When an In atom (with a share of the trapped electrons; neighbours O at 2.16, 2.19, 2.19, 2.25 and 2.55 Å; nearest metal Zn at 2.63 Å; 2.0 Å from the defect) at an O vacancy (charge 0; the missing O was bonded to 1 In, 1 Ga and 2 Zn; nearest metals Zn at 1.8 Å, Ga at 1.9 Å, In at 2.0 Å, Zn at 2.5 Å and Zn at 3.7 Å) in amorphous InGaZnO4 quenched at 270 K/ps is calculated with DFT (r2SCAN) (remark: not checked against measurements; a learned potential made the glass; with the core hole its sign may differ), the initial-state In 1s core-level binding energy shift relative to the In average in the defect-free film is 0.34 eV and the defect-induced initial-state shift in the In 1s binding energy of the same atom is 0.20 eV. When diffusion of interstitial H in trinickel aluminide (Pm-3m, #221) (tunneling neglected) is calculated with PBEsol + harmonic transition-state theory on rescaled r2SCAN geometries and vibrations (remark: not checked against measurements; run without spin, though r2SCAN would give the crystal moments), the log10 diffusivity (m²/s, T = 100 °C) is -22.2, the log10 diffusivity (m²/s, T = 400 °C) is -14.6, the log10 diffusivity (m²/s, T = 800 °C) is -11.1, the diffusion Ea (local Arrhenius slope, 400 °C) is 1.25 eV and the log10 D0 (D0 in m²/s, T = 400 °C) is -5.2. When the reaction O-H* + NbF5 → O-NbF4* + HF (first ligand exchange) on α-cristobalite SiO2(101) at a hydroxyl coverage of 4.9 nm⁻² (one OH per silanol Si) (simulation box cross-sectional area: 1.63 nm2) is calculated with RPBE//r2SCAN+rVV10 (remark: not checked against measurements), the adsorption energy prior to reaction (negative values indicate binding) is -0.39 eV, the reaction energy after byproduct desorption, relative to the separated reactants is 0.28 eV, the overall reaction energy at the most favourable site found (isolated reactants → isolated products) is 0.09 eV, the energy of reaction with all products still adsorbed, relative to the isolated reactants is -0.18 eV and the desorption energy of the gas-phase product is 0.46 eV. When the first transition state in the aqueous cleavage of the Si-O bond of Si(OH)2F-OSiH3 (a cluster model of SiO2) by water (helped by NH4⁺) (3 further explicit waters, etchant at 1 mol/L, associative path; at this point: Si-O forms) is calculated with ωB97M-V/SMD//B3LYP-D4, the Wiberg bond index (WBI) for the Si-O bond to the departing group is 0.72, the IAO charge on the central Si atom is 1.95 e, the IAO charge on the leaving O is -1.02 e and the forming-bond Si–O Wiberg index is 0.21. We ran transition-state theory on optB88-vdW//r2SCAN+rVV10 on the reaction [C4H12NSi]* + Hf(NMe2)4 → NMe2* + [C4H12NSi]Hf(NMe2)3* (Hf(NMe2)4 = tetrakis(dimethylamido)hafnium) at a full inhibitor layer of bis(dimethylamino)dimethylsilane (bound by SiMe2(NMe2)2 → SiC4H12N* + C2H6N*; 1.3 per nm²) on bare W(110) (1.48 nm² cell, gas at 10 Pa) (remark: not checked against measurements; from a constrained structure, not a true saddle; with estimated vibrations) and found that its log10 of the rate constant from the adsorbed state in s⁻¹ at 250 °C is -21.1. We ran RPBE on titanium(III) nitride (Fm-3m, #225) ([110] compression with full transverse and shear relaxation) and found that its true compressive stress at 12% compression is 66.8 GPa, its true compressive stress at 14% compression is 80.9 GPa, its true compressive stress at 16% compression is 94.3 GPa and its true compressive stress at 18% compression is 105.4 GPa. When a complex of interstitial H and interstitial H in magnesium monoxide (Fm-3m, #225) (charge 0, atom: Mg with 2 H at 1.84 to 1.98 Å and 5 O at 2.00 to 2.19 Å, 1.8 Å from the defect) is calculated with HSE06 ΔSCF on r2SCAN geometries (remark: such values missed their lab check, which had only other elements; the frozen core may make Mg's shifts 10 to 20% too large), the Mg 2p core-level shift relative to the perfect crystal is 0.37 eV. We ran r2SCAN+rVV10//rev-vdW-DF2 on a layer of NH2 adsorbed on the silicon-terminated (210) face of HfSi (indexed with b < c < a) (slab area 1.07 × 10⁻¹⁴ cm² per cell) (remark: not checked against measurements; the surface itself rearranges; at best metastable in rev-vdW-DF2) and found that its E_form per adsorbate (mean, 13.1 nm⁻², reference states NH3(g), H2(g)) is -0.29 eV. When the reaction MoH2(EtCp)* → MoH(EtCp)* + H* on Mo(110) is calculated with harmonic transition-state theory on RPBE//rev-vdW-DF2, the log10(kf/s⁻¹) at 200 °C is 6.9, the log10(kf/s⁻¹) at 300 °C is 7.9, the log10(kf/s⁻¹) at 400 °C is 8.6 and the log10 of the backward rate constant in site⁻¹ s⁻¹ at 300 °C and unit coverages is 13.1. When the dissociation of adsorbed CH3C(C)CH2 into adsorbed CH3C(C)CH and H on the Al/Co-terminated CoAl(110) surface is calculated with harmonic transition-state theory on r2SCAN+rVV10//rev-vdW-DF2 (remark: the same calculation in rev-vdW-DF2 missed its lab check on barriers; the slab's lower magnetic state isn't used), the log10(kf/s⁻¹) at 200 °C is 5.9, the log10(kf/s⁻¹) at 300 °C is 7.1, the log10(kf/s⁻¹) at 400 °C is 8.0 and the log10 of the backward rate constant in site⁻¹ s⁻¹ at 300 °C and unit coverages is 5.2. We ran DFT (r2SCAN) on a Zn atom (bonded to 4 O; 2.87 Å from the defect) at an O vacancy holding two H (charge 0; as two H on metals; the missing O was bonded to 2 In and 1 Zn; nearest metals Zn at 1.9 Å, In at 2.0 Å, In at 2.1 Å, In at 3.1 Å and In at 3.4 Å) in a-InZnO (In:Zn = 1:1) (remark: such values missed their lab check; a learned potential made the glass; includes a lasting rearrangement of the glass) and found that its zinc-67 quadrupolar coupling C_Q is -19.6 MHz and its EFG asymmetry parameter η is 0.67. We ran DFT (r2SCAN) on wurtzite Al0.67Sc0.33N alloyed with La at 16.7% of the cation sites ((0001) film, biaxial strain ε = 0%, one Al24Sc16La8N48 quasirandom cell, no domain walls) (remark: not checked against measurements) and found that its stiffness coefficient C11 is 209 GPa, its stiffness coefficient C12 is 123 GPa, its stiffness coefficient C13 is 114 GPa, its stiffness coefficient C33 is 200 GPa and its stiffness coefficient C44 is 71 GPa. When the reaction Ru(C2H5)Cp(CO)2* → Ru(cyclo[CCHCHCHCH])(C2H5)(CO)2* + H* on Ru(0001) precovered with 10.1 O per nm² (1.59 nm² cell) is calculated with harmonic transition-state theory on r2SCAN+rVV10//rev-vdW-DF2 (remark: the same calculation in rev-vdW-DF2 missed its lab check on clean surfaces' barriers; may be too fast, as any rise to the separated fragments isn't counted), the log10(kf/s⁻¹) at 200 °C is 1.7, the log10(kf/s⁻¹) at 300 °C is 4.0 and the log10(kf/s⁻¹) at 400 °C is 5.6. When the gas-phase dissociation nacnac⁻ → CH3NC(CH3)CHCCH3⁻ + NMe (parent molecule: the neutral radical of the N,N'-dimethyl-2,4-pentanediiminato ligand) is calculated with ωB97M-V//ωB97X-D3(BJ) (remark: not checked against measurements), the 0 K dissociation energy is 4.57 eV. When a surface O atom (bonded to H and 2 La, and to Hf of the adsorbate; donating an H bond to O; 0.1 Å above the adsorbate-free surface's top heavy atom; one of 2 alike) beside the adsorbed product of the step O-H* + HfCl4 → O-HfCl3* + HCl on hydroxylated (0001) surface of hexagonal La2O3 with 10.0 OH groups per nm² (surface concentration Γ = 0.83 nm⁻²) is calculated with HSE06 ΔSCF on r2SCAN+rVV10 geometries (remark: its lab check passed, but had no case like this; one of several forms of this termination; the surface is metastable, as it has a lower form; the substrate's O line converged slowly; the product may have lower forms; a little less sure, as it converged slowly), the O 1s binding energy shift relative to the substrate peak is 2.73 eV. When a single Ru-for-Si substitution 3.1 Å beneath the terminating Ni layer of δ-Ni2Si(100) (shortest axis b, longest axis c) is calculated with rev-vdW-DF2 (remark: a whole plane shifted sideways, so it may depend on the slab's size), the vertical position of Ru above the clean surface's outermost atoms is -2.90 Å, the off-site displacement of Ru is 0.23 Å, the nearest-neighbor Ru–Ni distance is 2.37 Å, the nearest-neighbor Ru–Si distance is 2.45 Å, the Bader charge of the ruthenium atom is -0.18 e and the largest host-lattice atomic displacement u_max is 0.73 Å.